H2 adsorbed on Ru(0001) precovered with 1.9 dmpd per nm², 1.59 nm² cell, dmpd: 2,4-dimethylpentadienyl / rev-vdW-DF2 (remark: an adsorbed state may be short-lived) / shortest interfacial H–Ru bond, adsorbate H to surface Ru: 1.70 Å / length of the H–H bond in the adsorbed state: 0.97 Å